Calculated properties

[r2SCAN with HSE06 band edges] silver(III) oxide (Fdd2, no. 43), lithium at an interstitial site: transition level above valence band (+1/0) = 1.68 eV, transition level below conduction band (+1/0) = 0.07 eV
[HSE] Al₃InP₄ (P4̄3m, no. 215), phosphorus-site vacancy: transition level above valence band (+3/+1) = 0.38 eV, transition level below conduction band (+3/+1) = 2.03 eV, transition level above valence band (+1/0) = 1.70 eV, transition level below conduction band (+1/0) = 0.71 eV, transition level above valence band (0/-1) = 1.70 eV, transition level below conduction band (0/-1) = 0.71 eV
[r2SCAN+rVV10] Sn₂Cd₂SbP₃ (100) (C2, no. 5), outermost layer a half layer of P, subsurface Cd: surface energy = 0.8 J/m2
[r²SCAN] Ga₂PtCa (010) (Cmcm, no. 63), outermost layer Ca, subsurface 2 Ga: tensile surface stress averaged over directions = 0.4 N/m
[RPA+ on HSE06's orbitals] bixbyite yttria, migration of the hydrogen interstitial, charge state +1 (remark: this method missed its lab check): migration barrier (in all three dimensions) = 1.03 eV
[DD-RSH-CAM] SrBe2N2 (I4/mcm), interstitial H: transition level above valence band (+1/-1) = 2.86 eV, transition level below conduction band (+1/-1) = 0.98 eV
[r²SCAN] Co₃HfB₂ (0001) (P6/mmm, no. 191), outermost layer a half layer of HfB₂, subsurface 3 Co: work function = 4.2 eV
[r2SCAN+U] Ni₃Sb₄O₆F₆ (100) (I4̄3m, no. 217), outermost layer a half layer of O₂F₂, subsurface 2 Sb: surface energy = 0.6 J/m2